Computed values

A gain peak (mostly the Si-H stretch of SiH bonded to three Si) in the infrared difference spectrum (after less before, reacting groups only, field normal to the surface, 20 cm-1 line width) of the step Si-H* + HfCp(NMe2)3 → Si-Hf(C5H5)(NMe2)2* + HNMe2 on Si(100)-(2×1), with one H on each dimer atom (1.2 nm² cell) was studied in r2SCAN+rVV10 (remark: the product may have lower forms), where its harmonic wavenumber equals 2134 cm-1.
A loss peak (mostly the O-H stretch of OH bonded to Si) in the infrared difference spectrum (after less before, reacting groups only, field normal to the surface, 20 cm-1 line width) of the step O-H* + Hf(MeCp)2Me(OMe) → O-Hf(MeCp)2(OMe)* + CH4 on α-cristobalite SiO2(101) with 4.9 single silanols per nm² (1.6 nm² cell) was studied in r2SCAN+rVV10 (remark: such values missed their lab check in r2SCAN+rVV10; the product may have lower forms), where its harmonic wavenumber equals 3773 cm-1.
Within HSE06 at r2SCAN's lattice, the nitrogen–hydrogen complex (N$_\text{i}$–H$_\text{i}$) in 4H-SiC (4H polytype, charge +1, Cs symmetry, local vibrational mode: the 2nd highest of 5, a bend or wag of H across its bond to C) is found to have a harmonic wavenumber of 1527 cm-1.
Within PBEsol at r2SCAN's lattice, boron incorporated on the silicon sublattice (BSi) in beta-Si$_{3}$N$_{4}$ (charge 0, Cs symmetry, local vibrational mode: the 2nd highest of 2, in a phonon gap) (remark: its lab check passed, but had no case like this) is found to have a harmonic wavenumber (84-site cell, one k-point) of 811 cm-1.
Within RPBE at r2SCAN's lattice, the silicon–carbon complex (SiHf–CO) in monoclinic HfO$_{2}$ (P2$_{1}$/c, #14) (charge -2, at a 4-fold site of O, C1 symmetry, local vibrational mode: the highest of 2, mainly a stretch of O-Si) (remark: its lab check passed, but had no case like this) is found to have a harmonic wavenumber of 881 cm-1.
The band of the bend of CH bonded to two C (mixed with the bend of OH bonded to two Al and Hf; the 5th highest in wavenumber of 7 such; one mode per cell) at the reacting site after the step O-H* + Hf(MeCp)2Me(OMe) → O-Hf(MeCp)2(OMe)* + CH4 on hydroxylated (0001) surface of α-Al$_{2}$O$_{3}$ at a bridging OH coverage of 15.3 nm⁻² (lateral cell size 1.4 nm²) was studied in r2SCAN+rVV10 (remark: such values missed their lab check in r2SCAN+rVV10; the product may have lower forms), where its harmonic wavenumber equals 887 cm-1.
Within HSE06 at r2SCAN's lattice, a vacancy of Zr next to interstitial H in HfZrO4 (Pc) (polar orthorhombic phase, Hf and Zr in alternate (001) planes, charge -3, C1 symmetry, local vibrational mode: the 2nd highest of 2, a bend or wag of H across its bond to O) is found to have a harmonic wavenumber of 860 cm-1.